Compound & Space group & Case & Method & Remark & Result \\
\hline
elpasolite K$_{2}$LiAlH$_{6}$ & - & under biaxial strain of +1.6% in the (001) plane & r²SCAN & - & ε$_{s}$ 9.6 \\
In$_{2}$Ga$_{2}$N$_{3}$Sb & Pm & - & r2SCAN+SOC & - & density of states within about 0.4 eV of the Fermi energy 0.115 states/eV per atom \\
Ru$_{2}$RhNiAl$_{4}$ & Pmm2 & - & MACE-MPA-0 (machine-learned potential) & - & VRH shear modulus G 109.5 GPa; Young's modulus (Voigt–Reuss–Hill average) 275.5 GPa; Poisson's ratio (Voigt–Reuss–Hill average) 0.258; aggregate compressional wave velocity V$_{P}$ 6.730 km s⁻¹; transverse acoustic velocity v$_{T}$ in polycrystalline form 3.844 km s⁻¹; Debye temperature Θ$_{D}$ from the average sound velocity 538.0 K \\
Cs$_{2}$KMoI$_{6}$ & Fm$\bar{3}$m & - & GGA-PBEsol & - & V/N 44.0 Å3/atom \\
CsAgH$_{4}$N$_{2}$ & Pm & - & GGA-PBEsol & - & V/N 13.4 Å3/atom \\
SO$_{3}$ (sulfur(VI) oxide) & P2$_{1}$/c & +1.5% [001]/[010] shear strain & SevenNet-l3i5+D3(BJ) (machine-learned potential) & without LO-TO splitting & highest-frequency Γ mode without LO–TO splitting 1431 cm⁻¹ \\
InAlTe$_{2}$ & R$\bar{3}$m & - & LDA & - & product of resistivity and electron mean free path in the ab plane 34.95 10⁻¹⁶ Ω m²; ρλ figure of merit for c-axis transport 23.67 10⁻¹⁶ Ω m² \\
Li2BaSrP2 & P-3m1 & - & r²SCAN & - & V/N 23.8 Å3/atom \\
Y$_{4}$NbV$_{3}$Si$_{4}$ & I$\bar{4}$2m & - & AM05 & - & density of states within about 0.4 eV of the Fermi energy 0.922 states/eV per atom; highest spin moment of any atom 0.000 μB \\
Cs2LaBiTe4 & P2/m & - & GGA-PBEsol & - & V/N 40.8 Å3/atom \\
GeSi$_{3}$O$_{8}$ & C2/m & - & r²SCAN & - & calculated smallest valence-to-conduction band gap at the same k-point 4.823 eV \\
MgScNO & Pmma & - & GGA-PBEsol & - & effective mass of electrons 0.71 m_e \\
AuLiIn$_{2}$O$_{4}$ & P$\bar{6}$m2 & at 4 GPa & PET-OMat-S (machine-learned potential) & - & lowest zone-center optical phonon frequency (negative if imaginary) -163.7 cm⁻¹ \\
TiVPd8 & P4/m & - & MS-PBEl & doubtful: it includes the strain energy of another functional's geometry & ΔH$_{mix}$ relative to TiPd$_{4}$ (I4/m) and VPd$_{4}$ (I4/m) -7.504 meV per atom \\
SnGe$_{5}$S$_{2}$Te$_{4}$ & Cm & +1% [100] uniaxial strain & PET-MAD-S 1.6 (machine-learned potential) & - & strain energy E$_{s}$ 0.526 meV per atom; uniaxial stress (+ tensile, − compressive) 0.441 GPa \\
Zr$_{3}$Rh$_{2}$PdAl$_{3}$ & P$\bar{6}$2m & - & SevenNet-l3i5 (machine-learned potential) & - & V/N 17.6 Å3/atom \\
NaFeO6Cl & P312 & - & r²SCAN & without LO-TO splitting & highest-frequency Γ mode without LO–TO splitting 815 cm⁻¹ \\
NaAgCaPbCl$_{6}$ & R3 & - & PET-OMat-S (machine-learned potential) & - & E$_{form}$ -1.68 eV per atom \\
ZrGeO4 & I41/amd & - & MACE-MPA-0 (machine-learned potential) & - & single-crystal elastic constant C44 79.37 GPa; Poisson's ratio (Voigt–Reuss–Hill average) 0.321; aggregate compressional wave velocity V$_{P}$ 7.503 km s⁻¹; transverse acoustic velocity v$_{T}$ in polycrystalline form 3.854 km s⁻¹; Debye temperature Θ$_{D}$ from the average sound velocity 558.0 K \\
TaTiSi & Fmmm & - & GGA-PBEsol & - & V/N 15.5 Å3/atom \\
SrPtAs & P6$_{3}$/mmc & - & GGA-PBEsol & - & E$_{form}$ -1.00 eV per atom \\
BaAg2SnS4 & I222 & -2.4% uniaxial strain along [010] & GGA-PBEsol & - & calculated smallest valence-to-conduction band gap at the same k-point 0.640 eV \\
rhombohedral BiAlO$_{3}$ & R3c & under biaxial strain of +1.6% in the (11$\bar{2}$0) plane & r²SCAN & - & V/N 11.4 Å3/atom \\
TiCrNiAl & F$\bar{4}$3m & - & r2SCAN+rVV10 & doubtful: it includes the strain energy of another functional's geometry & E$_{form}$ -0.31 eV per atom \\